formula & symmetry & functional & result \\
\hline
Sr4Cu3Mn2O4Se4 & C222 & DFT-r2SCAN & occupation n_3d per Cu atom 9.8; centre of gravity of the occupied Cu 3d states with respect to the Fermi energy -2.09 eV; occupation n_3d per Mn atom 5.1; centre of gravity of the occupied Mn 3d states with respect to the Fermi energy -3.60 eV; occupation n_2p per O atom 5.3; centre of gravity of the occupied O 2p states with respect to the Fermi energy -4.22 eV \\
orthorhombic Ca$_{2}$CuAu$_{3}$ & Fmmm, No. 69 & DFT-r2SCAN & ρλ product along the least favorable axis 23.9 ×10⁻¹⁶ Ω m² \\
tetragonal Li$_{2}$CoOF$_{3}$ & P4$_{1}$, No. 76 & r²SCAN+U & mean Bader charge on lithium atoms 0.91 e; mean Bader charge on cobalt atoms 1.80 e; mean Bader charge on oxygen atoms -1.14 e; mean Bader charge on fluorine atoms -0.83 e \\
monoclinic LaPd$_{2}$Al$_{8}$ & C2/m, No. 12 & DFT-r2SCAN & unsigned quadrupole coupling constant (QCC) of Pd 21.9 MHz; highest nuclear quadrupole resonance frequency of palladium 5.82 MHz \\
stannite Cu$_{2}$CdGeTe$_{4}$ & - & r²SCAN+rVV10 & electric field gradient V$_{zz}$ at Ge -0.188 ×10²¹ V/m²; asymmetry parameter η of the Ge EFG tensor 0.00; unsigned quadrupole coupling constant (QCC) of Ge 0.892 MHz; highest nuclear quadrupole resonance frequency of germanium 0.149 MHz; electric field gradient V$_{zz}$ at Te 42.4 ×10²¹ V/m²; asymmetry parameter η of the Te EFG tensor 0.30 \\
orthorhombic Nb$_{6}$W$_{5}$Fe & Immm, No. 71 & DFT-r2SCAN & ρλ product along the least favorable axis 14.0 ×10⁻¹⁶ Ω m² \\
tetragonal TiV$_{2}$W & P4/mmm, No. 123 & DFT-r2SCAN & magnetic moment 0.62 μB per atom \\
monoclinic MgAu$_{8}$In$_{2}$ & C2/m, No. 12 & DFT-r2SCAN & N_5d(E$_{F}$) of Au in states/(eV·Au atom) 0.067; N_5s(E$_{F}$) of In in states/(eV·In atom) 0.10; N_5p(E$_{F}$) of In in states/(eV·In atom) 0.35 \\
rhombohedral SrHgGa$_{2}$Cl$_{8}$ & R$\bar{3}$, No. 148 & r²SCAN+rVV10 & electron DOS mass m$_{de}$ 0.94 m_e; effective conduction band density of states (300 K) 2.3e+19 cm⁻³; energy separation to the next conduction band 0.43 eV; m$_{h}$* 8.9 m_e; valence-band density-of-states effective mass 15 m_e; VB effective density of states at 300 K 1.5e+21 cm⁻³ \\
trigonal LiZr$_{3}$Se$_{6}$ & P$\bar{3}$m1, No. 164 & r²SCAN+rVV10 & intensity reflection coefficient at 450 nm 33 %; intensity reflection coefficient at 550 nm 43 %; intensity reflection coefficient at 633 nm 40 %; intensity reflection coefficient at 650 nm 39 % \\
AgNO3 & Pbca & DFT-r2SCAN & single-crystal elastic constant C11 32.7 GPa; single-crystal elastic constant C12 27.7 GPa; single-crystal elastic constant C13 32.1 GPa; single-crystal elastic constant C22 49.2 GPa; single-crystal elastic constant C23 37.2 GPa; single-crystal elastic constant C33 66.6 GPa \\
GeTeSe & Immm & r²SCAN+rVV10 & electric field gradient V$_{zz}$ at Ge 2.38 ×10²¹ V/m²; asymmetry parameter η of the Ge EFG tensor 0.69; unsigned quadrupole coupling constant (QCC) of Ge 11.3 MHz; highest nuclear quadrupole resonance frequency of germanium 1.81 MHz; electric field gradient V$_{zz}$ at Te -59.4 ×10²¹ V/m²; asymmetry parameter η of the Te EFG tensor 0.45 \\